Calculated properties

- Nb impurity at the (10-11) symmetric tilt boundary with [1-210] tilt axis in hexagonal close-packed Ru, 1 solute atom per 0.66 nm²: RPBE (remark: only its sign in r2SCAN was checked against measurements) change in ideal work of separation per segregant atom, Rice-Wang thermodynamic model, segregant at its most favourable site on either fracture surface (negative if embrittling) 0.05 eV
- Ta at the Rh(111)/α-Al2O3(0001) coincidence interface with Al-terminated α-Al2O3, Γ = 1/0.75 atoms/nm², 3:1 interface supercell, twisted by 30°, Al2O3 lattice strained -2.2% and -2.2%: r²SCAN (remark: this method missed its lab check; an idealized interface, with no sites tried inside the Al2O3; the cell's two interfaces act on each other across the thin layer; the host has moments that may be an artifact) Rice-Wang embrittlement energy per solute atom, signed negative for embrittlers and positive for cohesion enhancers, solute ending up on the Rh fracture surface -0.07 eV, change in work of separation per unit area (solute on the Rh fracture surface) -0.01 J/m2
- Sn at a Σ3(110) twist GB in bcc Mo, 1 solute atom per 0.84 nm²: PBEsol (remark: only its sign in r2SCAN was checked against measurements) change in ideal work of separation per segregant atom, Rice-Wang thermodynamic model, segregant at its most favourable site on either fracture surface (negative if embrittling) -2.21 eV
- fcc Rh Σ3(111)[1-10] symmetrical tilt grain boundary with C solute, 1 solute atom per 0.75 nm²: r²SCAN (remark: only its sign was checked against measurements; the host has moments that may be an artifact) Rice-Wang change in cleavage work per impurity atom (negative when embrittling), impurity left in place on cleavage -0.37 eV, areal change in separation energy caused by the solute, with no solute rearrangement to other sites on the fracture surface -0.08 J/m2
- N at the coincidence interface between Ru(0001) and bcc Ta(110), interfacial solute density of one atom per 0.76 nm², 6:5 surface cells in coincidence at 19.5°, tantalum layer strained by 0.2% and -1.8%: PBEsol (remark: the same calculation in r2SCAN missed its lab check; an idealized interface, with no sites tried inside the Ta; the conductor would break within itself first) Rice-Wang embrittlement energy per solute atom, signed negative for embrittlers and positive for cohesion enhancers, solute ending up on the Ta fracture surface -1.11 eV
- O at the coincidence interface of Rh(111) with N-terminated TiN(111), one solute atom per 1.00 nm², matched at 16:13 surface cells, rotated by 13.9°, TiN strained by -0.4% and -0.4%: r²SCAN (remark: this method missed its lab check; an idealized interface, with no sites tried inside the TiN; the host has moments that may be an artifact) Rice-Wang embrittlement energy per solute atom, signed negative for embrittlers and positive for cohesion enhancers, solute ending up on the Rh fracture surface -2.02 eV, change in work of separation per unit area (solute on the Rh fracture surface) -0.32 J/m2
- S substituting for Si at the (111) twin boundary in MnP-type NiSi, one solute atom per 1.14 nm²: PBEsol (remark: not checked against measurements; the cut leaves faces that lie above the crystal's plain ones) Rice-Wang change in cleavage work per impurity atom (negative when embrittling), impurity left in place on cleavage -1.11 eV
- interstitial H at the coincidence interface of RuAl(110) with Ti(0001), one solute atom per 1.26 nm², matched at 10:18 surface cells, rotated by 5.3°, Ti strained by -2.2% and -4.2%: PBEsol (remark: the same calculation in r2SCAN missed its lab check; an idealized interface, with no sites tried inside the Ti; the conductor would break within itself first) Rice-Wang embrittlement energy per solute atom, signed negative for embrittlers and positive for cohesion enhancers, solute ending up on the RuAl fracture surface -0.30 eV
- S substituting for Al at the Σ5 (310)[001] symmetric tilt grain boundary in CsCl-type RuAl, one solute atom per 0.84 nm²: r²SCAN (remark: not checked against measurements) change in ideal work of separation per segregant atom, Rice-Wang thermodynamic model, segregant at its most favourable site on either fracture surface (negative if embrittling) -1.03 eV, areal change in separation energy caused by the solute, for the most favorable site on either fracture surface -0.20 J/m2, E_seg^FS (substitutional in bulk RuAl → lowest-energy site on either fracture surface, negative = bound) -1.84 eV
- In at the Σ13 (320)[001] symmetric tilt grain boundary in fcc Cu, 1 solute atom per 0.69 nm²: r²SCAN (remark: only its sign was checked against measurements) Rice-Wang change in cleavage work per impurity atom (negative when embrittling), impurity left in place on cleavage -0.34 eV, areal change in separation energy caused by the solute, with no solute rearrangement to other sites on the fracture surface -0.08 J/m2
- substitutional Ru on the Al site at the Σ5 (310)[001] symmetric tilt grain boundary in L1₂-ordered Al3Sc, 1 solute atom per 1.06 nm²: r²SCAN (remark: not checked against measurements) change in ideal work of separation per segregant atom, Rice-Wang thermodynamic model, segregant at its most favourable site on either fracture surface (negative if embrittling) 0.88 eV, areal change in separation energy caused by the solute, for the most favorable site on either fracture surface 0.13 J/m2, E_seg^FS (substitutional in bulk Al3Sc → lowest-energy site on either fracture surface, negative = bound) -0.76 eV
- Zr substituting for Ni at the Σ5 (310)[001] symmetric tilt grain boundary in NiAl with the CsCl structure, 1 solute atom per 0.78 nm²: RPBE (remark: not checked against measurements) Rice-Wang change in cleavage work per impurity atom (negative when embrittling), impurity left in place on cleavage 0.42 eV
- CoSi2 (fluorite, C1), Σ11 (113)[1-10] symmetric tilt GB, W on Si site, 1 solute atom per 0.94 nm²: PBEsol (remark: not checked against measurements; the fracture surfaces are metastable) Rice-Wang change in cleavage work per impurity atom (negative when embrittling), impurity left in place on cleavage 0.66 eV
- interstitial H at the Al3Sc(111)/Ru(0001) coincidence interface, interfacial solute density of one atom per 0.87 nm², 3:13 surface cells in coincidence at 16.1°, ruthenium layer strained by 2.7% and 2.7%: r²SCAN (remark: this method missed its lab check; an idealized interface, with no sites tried inside the Ru; the conductor would break within itself first) Rice-Wang embrittlement energy per solute atom, signed negative for embrittlers and positive for cohesion enhancers, solute ending up on the Al3Sc fracture surface -0.60 eV, change in work of separation per unit area, solute on the Al3Sc fracture surface -0.11 J/m2
- interstitial O at the coincidence interface of Si-terminated CoSi2(111) with Ta-terminated WC-type TaN(0001), one solute atom per 0.86 nm², matched at 7:12 surface cells, rotated by 10.9°, TaN strained by -2.2% and -2.2%: PBEsol (remark: the same calculation in r2SCAN missed its lab check; an idealized interface, with no sites tried inside the TaN; the conductor would break within itself first) Rice-Wang embrittlement energy per solute atom, signed negative for embrittlers and positive for cohesion enhancers, solute ending up on the TaN fracture surface -2.90 eV
- C at the Cu/rock-salt TaN coincidence interface (Cu(111) ∥ TaN(111), Ta-terminated), Γ = 1/0.72 atoms/nm², 13:9 interface supercell, twisted by 13.9°, TaN lattice strained -2.3% and -2.3%: PBEsol (remark: the same calculation in r2SCAN missed its lab check; an idealized interface, with no sites tried inside the TaN; the partner has distorted; the conductor would break within itself first) Rice-Wang embrittlement energy per solute atom, signed negative for embrittlers and positive for cohesion enhancers, solute ending up on the Cu fracture surface 1.68 eV
- interstitial H at the metastable form of the Σ5 (310)[001] symmetric tilt grain boundary in θ-CuAl2, one solute atom per 0.91 nm²: RPBE (remark: not checked against measurements; a lower structure may exist) Rice-Wang change in cleavage work per impurity atom (negative when embrittling), impurity left in place on cleavage -0.11 eV
- P occupying Mo sites at the coincidence-lattice interface of tetragonal MoSi2(110) against Ti-terminated TiN(111), Γ = 1/0.71 atoms/nm², 4:9 interface supercell, twisted by 0.1°, TiN lattice strained 0.9% and 0.6%: r²SCAN (remark: this method missed its lab check; an idealized interface, with no sites tried inside the TiN; the conductor would break within itself first) Rice-Wang embrittlement energy per solute atom, signed negative for embrittlers and positive for cohesion enhancers, solute ending up on the MoSi2 fracture surface -0.50 eV, change in work of separation per unit area, solute on the MoSi2 fracture surface -0.11 J/m2
- S_Si substitutional defect at the coincidence-site interface of tetragonal-phase WSi2(110) and Ta-terminated WC-structured TaN(0001), Γ = 1/0.71 atoms/nm², 4:9 interface supercell, twisted by 0.2°, TaN lattice strained 3.1% and 2.3%: RPBE (remark: the same calculation in r2SCAN missed its lab check; an idealized interface, with no sites tried inside the TaN; the conductor would break within itself first) Rice-Wang embrittlement energy per solute atom, signed negative for embrittlers and positive for cohesion enhancers, solute ending up on the WSi2 fracture surface -1.79 eV
- interstitial N at the metastable form of the coincidence interface of Al3Sc(111) with N-terminated wurtzite AlN(000-1), one solute atom per 1.16 nm², matched at 4:13 surface cells, rotated by 13.9°, AlN strained by 3.2% and 3.2%: RPBE (remark: the same calculation in r2SCAN missed its lab check; an idealized interface, with no sites tried inside the AlN; the clean interface may be only metastable; the fracture surfaces are metastable; the conductor would break within itself first) Rice-Wang embrittlement energy per solute atom, signed negative for embrittlers and positive for cohesion enhancers, solute ending up on the Al3Sc fracture surface 0.20 eV
- Cl substituting for Si at the coincidence interface of tetragonal MoSi2(110) with β-Si3N4(0001), one solute atom per 0.53 nm², matched at 3:1 surface cells, rotated by 29.9°, Si3N4 strained by 3.1% and 2.8%: r²SCAN (remark: this method missed its lab check; an idealized interface, with no sites tried inside the Si3N4; the fracture surfaces are metastable) Rice-Wang embrittlement energy per solute atom, signed negative for embrittlers and positive for cohesion enhancers, solute ending up on the MoSi2 fracture surface -1.49 eV, change in work of separation per unit area, solute on the MoSi2 fracture surface -0.45 J/m2
- Nb at the Mo(110)/TiN(111) coincidence interface with N-terminated TiN, Γ = 1/0.98 atoms/nm², 14:13 interface supercell, twisted by 0.8°, TiN lattice strained 0.2% and -2.7%: RPBE (remark: the same calculation in r2SCAN missed its lab check; an idealized interface, with no sites tried inside the TiN; the fracture surfaces are metastable) Rice-Wang embrittlement energy per solute atom, signed negative for embrittlers and positive for cohesion enhancers, solute ending up on the TiN fracture surface -1.55 eV
- fluorine at the coincidence-lattice interface of rhodium (111) with the nitrogen-terminated (0001) face of WC-type TaN, Γ = 1/1.00 atoms/nm², 16:13 interface supercell, twisted by 13.9°, TaN lattice strained 1.5% and 1.5%: r²SCAN (remark: this method missed its lab check; an idealized interface, with no sites tried inside the TaN; the fracture surfaces are metastable; the host has moments that may be an artifact) Rice-Wang embrittlement energy per solute atom, signed negative for embrittlers and positive for cohesion enhancers, solute ending up on the Rh fracture surface -1.93 eV, change in work of separation per unit area (solute on the Rh fracture surface) -0.31 J/m2
- Ti substitution for Si at the (112)[1-10] symmetric tilt GB in C11b-type WSi2, 1 solute atom per 0.82 nm²: r²SCAN (remark: not checked against measurements) Rice-Wang change in cleavage work per impurity atom (negative when embrittling), impurity left in place on cleavage 0.66 eV, areal change in separation energy caused by the solute, with no solute rearrangement to other sites on the fracture surface 0.13 J/m2, surface binding energy of the solute with respect to a substitutional site in bulk WSi2, solute left in place on cleavage, negative for binding -0.78 eV
- interstitial N at the coincidence interface of Al-terminated θ-CuAl2(001) with TiN(001), Γ = 1/0.72 atoms/nm², 1:4 interface supercell, twisted by 0°, TiN lattice strained 0.3% and 0.3%: RPBE (remark: the same calculation in r2SCAN missed its lab check; an idealized interface, with no sites tried inside the TiN) Rice-Wang embrittlement energy per solute atom, signed negative for embrittlers and positive for cohesion enhancers, solute ending up on the TiN fracture surface 2.02 eV
- zinc at the coincidence-lattice interface between Ru(0001) and the Si-terminated (111) face of cubic 3C-SiC, Γ = 1/0.76 atoms/nm², 4:3 interface supercell, twisted by 30°, SiC lattice strained 1.4% and 1.4%: r²SCAN (remark: this method missed its lab check; an idealized interface, with no sites tried inside the SiC; includes a transfer of charge that parted faces wouldn't have) Rice-Wang embrittlement energy per solute atom, signed negative for embrittlers and positive for cohesion enhancers, solute ending up on the SiC fracture surface -0.43 eV, change in work of separation per unit area, solute on the SiC fracture surface -0.09 J/m2
- Cl substituting for Si at the coincidence interface of Pnma NiSi(010) with two sheets of graphene, one solute atom per 1.13 nm², matched at 4:21 surface cells, rotated by 12.6°, graphene strained by 2.4% and 1%: rev-vdW-DF2 (remark: the same calculation in r2SCAN missed its lab check; an idealized interface, with no sites tried inside the graphene) Rice-Wang embrittlement energy per solute atom, signed negative for embrittlers and positive for cohesion enhancers, solute ending up on the NiSi fracture surface -0.54 eV
- In at the Cu(111)/TiN(111) coincidence interface with N-terminated TiN, Γ = 1/0.66 atoms/nm², 4:3 interface supercell, twisted by 30°, TiN lattice strained -2.4% and -2.4%: PBEsol (remark: the same calculation in r2SCAN missed its lab check; an idealized interface, with no sites tried inside the TiN) Rice-Wang embrittlement energy per solute atom, signed negative for embrittlers and positive for cohesion enhancers, solute ending up on the TiN fracture surface -1.83 eV
- Ni at the Mo(110)/α-quartz SiO2(0001) coincidence interface with O-terminated SiO2, Γ = 1/1.19 atoms/nm², 17:6 interface supercell, twisted by 4.7°, SiO2 lattice strained -0.9% and -4.3%: r²SCAN (remark: this method missed its lab check; an idealized interface, with no sites tried inside the SiO2; the partner has distorted; the conductor would break within itself first; the fracture surfaces are metastable; the bare oxygen-rich face may have a lower form) Rice-Wang embrittlement energy per solute atom, signed negative for embrittlers and positive for cohesion enhancers, solute ending up on the Mo fracture surface -0.91 eV, change in work of separation per unit area (solute on the Mo fracture surface) -0.12 J/m2
- interstitial B at the coincidence interface of Si-terminated CoSi2(111) with β-Si3N4(0001), Γ = 1/0.49 atoms/nm², 4:1 interface supercell, twisted by 0°, Si3N4 lattice strained -1.2% and -1.2%: r²SCAN (remark: this method missed its lab check; an idealized interface, with no sites tried inside the Si3N4; the fracture surfaces are metastable; includes a transfer of charge that parted faces wouldn't have) Rice-Wang embrittlement energy per solute atom, signed negative for embrittlers and positive for cohesion enhancers, solute ending up on the Si3N4 fracture surface -2.48 eV, change in work of separation per unit area, solute on the Si3N4 fracture surface -0.81 J/m2
- P substituting for Al at the Σ3 (112)[1-10] symmetric tilt grain boundary in CsCl-type IrAl, one solute atom per 0.88 nm²: PBEsol (remark: not checked against measurements) change in ideal work of separation per segregant atom, Rice-Wang thermodynamic model, segregant at its most favourable site on either fracture surface (negative if embrittling) -2.06 eV
- Cu at the Σ7 (321)[-111] symmetric tilt grain boundary in fcc Ir, one solute atom per 0.83 nm²: RPBE (remark: only its sign in r2SCAN was checked against measurements) change in ideal work of separation per segregant atom, Rice-Wang thermodynamic model, segregant at its most favourable site on either fracture surface (negative if embrittling) -1.04 eV